Calculations on the TlLiKSb (11-20) surface in R3m (d_slab = 9.4 Å) with DFT-LDA yield an ionization energy of 3.62 eV. Calculations on the alpha-cristobalite beryllium fluoride (001) surface in P4_12_12 (d_slab = 9.9 Å) with DFT-LDA yield an ionization energy of 9.68 eV. With r²SCAN+SOC, we obtain for the ThP2S6 (101) surface in P4_2/m (d_slab = 11.3 Å) an ionization energy of 6.61 eV. Calculations on the (100) surface of Au5BiS4 in P-1 (12.1 Å film) with r2SCAN meta-GGA yield an ionization energy of 5.32 eV. Calculations on the BiCaS2Br (110) surface in C2/m (d_slab = 7.7 Å) with DFT (PBEsol) yield an ionization energy of 6.00 eV. Calculations on the V2TiBaO8 (10-10) surface in P-3m1 (d_slab = 14.3 Å) with r2SCAN meta-GGA yield an ionization energy of 8.01 eV. With r2SCAN meta-GGA, we obtain for the CsBr2 (110) surface in I4/mmm (d_slab = 6.9 Å) an ionization energy of 5.84 eV. Calculations on the Ga4BP4Sb (11-20) surface in R3m (d_slab = 7.6 Å) with r2SCAN meta-GGA yield an ionization energy of 5.01 eV.